Computed values

formula, symmetry, case, functional, remark, result
polar orthorhombic (Pca21) ZrO2 with N on 6.25% of the anion sites and compensating vacancies on 3.12% of the O sites, -, "stress-free, Zr32O58N4 cell, single domain, axis 1 the long one and 3 along the polarization as counted from fluorite", r2SCAN+rVV10, not checked against measurements; the polar phase is strongly distorted; a more distorted form of the stress-free polar phase is lower, second-order elastic constant C44 74 GPa; second-order elastic constant C55 70 GPa; second-order elastic constant C66 96 GPa
bixbyite In2O3, Ia-3, "N on O's site next to Zr on In's site, charge 0, on the In site with 6 O at 2.13 to 2.23 Å, atom: N with 1 Zr at 2.07 Å and 3 In at 2.13 to 2.21 Å, part of the defect", HSE06 ΔSCF on r2SCAN geometries, such values missed their lab check, N 1s core-level binding energy shift relative to substitutional N on the O site in charge state -1 0.45 eV